Computed values

Within PBE, CdCs$_2$Cl$_2$F$_2$ [I4/mmm] is found to have a shear modulus (Hill average) of 7.69 GPa, a Young's modulus (Hill average) of 20.51 GPa, an elastic constant C11 of 32.63 GPa, an elastic constant C12 of 5.64 GPa, an elastic constant C13 of 16.64 GPa and an elastic constant C33 of 55.10 GPa.
Within PBE, GaAlAg$_2$Te$_4$ [I$\bar{4}$] is found to have a lattice constant a of 6.394 Å and a lattice constant c of 12.28 Å.
A sheet of GST124 was studied in PBE (remark: doubtful), where its electron affinity equals 4.83 eV.
Within SevenNet-l3i5 (machine-learned potential), the (001) surface of GdN [Fm-3m] (19.9 Å film) is found to have a surface energy of 0.80 J/m².
A sheet of CdPSe$_3$ [R$\bar{3}$] (layer count 2) was studied in LDA, where its ionization potential equals 5.87 eV.
Within LDA, a sheet of ordered GaTe$_{0.5}$Se$_{0.5}$ [R3m] (layer count 3) (remark: doubtful) is found to have an ionization potential of 4.78 eV.
Within HSE06, TiZrPbSrO$_6$ [I$\bar{4}$] (remark: doubtful: it includes the strain energy of another functional's geometry) is found to have an energy of mixing from Sr2ZrTiO6 and Pb2ZrTiO6 in the I4/m structure of -0.745 meV/atom.
A (010)-oriented surface of ordered Ta$_{0.6}$Nb$_{0.4}$C [Immm] (d$_{slab}$ = 8.9 Å) was studied in PBE, where its work function equals 3.72 eV.
Re18SeN5 [P1] (close pair) was studied in r2SCAN (remark: doubtful: it includes the strain energy of another functional's geometry), where its interaction energy of the pair (negative for attraction) equals -0.592 eV.
Al3GaN4 [Pm-3m] was studied in PBEsol, where its lattice constant a equals 4.098 Å.
SnSiGe$_4$N$_8$ [Pm] was studied in HSE06@PBE, where its theoretical band gap equals 3.30 eV.
A sheet of γ-InSe [R3m] (2 layers) was studied in PBE+D3(BJ), where its ionization potential equals 5.63 eV.
GaInAsSb [P3m1] (ε$_{biaxial}$ = +0.5%, strain plane (0001) in the ordered-cell basis) was studied in PBEsol, where its density of states within about 0.4 eV of the Fermi level equals 0.141 states/eV per atom.
AlGaNAs [P3m1] was studied in PW91, where its density of states within about 0.2 eV of the Fermi level equals 0.144 states/eV per atom.
The neutral carbon vacancy in tetragonal strontium carbide [I4/mmm] (supercell of 24 atoms) was studied in PBEsol, where its theoretical widest gap near the Fermi level equals 1.068 eV and its theoretical gap between filled and empty levels equals 0.000 eV.
Within PBEsol, La$_4$ZnMgO$_8$ [Cmmm] is found to have an energy of formation of -3.03 eV per atom.
Within LDA, the (100) surface of YIr2Si2 [I4/mmm] (10.0 Å film) is found to have a density of states within about 0.2 eV of the Fermi level of 0.541 states/eV per atom.
A (11$\bar{2}$0)-oriented surface of 2H-zinc sulfide (d$_{slab}$ = 3.8 Å) was studied in PBE, where its ionization potential equals 6.33 eV. In the lab, ZnS (phase not stated) shows an ionisation energy of 7.5 eV.
Ta2Nb4AsP5 [Cm] was studied in r2SCAN, where its lattice constant a equals 11.97 Å, its lattice constant b equals 3.354 Å and its lattice constant c equals 10.05 Å.
A (001)-oriented surface of cadmium oxide [Fm$\bar{3}$m] (d$_{slab}$ = 9.4 Å) was studied in RPBE, where its density of states within about 0.2 eV of the Fermi level equals 0.060 states/eV per atom.
Within PBEsol, a boron dopant on a silicon site (site 4 of 4) in ordered Sn$_{0.5625}$Si$_{0.4375}$ [Cmm2] (B doping level: 7.14%) is found to have a density of states within about 0.4 eV of the Fermi level of 0.124 states/eV per atom.
A sheet of tolbachite (copper(II) chloride) [C2/m] (number of layers: 1) was studied in PBEsol+D3, where its ionization potential equals 6.34 eV.
A germanium dopant on a boron site (next to 2 P and 2 Sb) in AlB$_3$P$_2$Sb$_2$ [Cmm2] (1/12 substitution) was studied in r2SCAN, where its lattice constant a equals 7.388 Å, its lattice constant b equals 7.358 Å, its lattice constant c equals 5.183 Å, its mean distance from the doped site to its 4 nearest neighbours equals 2.543 Å and its change in volume per atom equals 3.264 %.
A neutral Pd-on-Cd antisite in Li2CdPd [Fm-3m] (32-atom cell, from the pure elements) was studied in PBEsol, where its defect formation energy equals -0.13 eV.